r²SCAN run on B2Fe5Si(114) surface (I4/mcm) finished: E_surf = 2.45 J/m2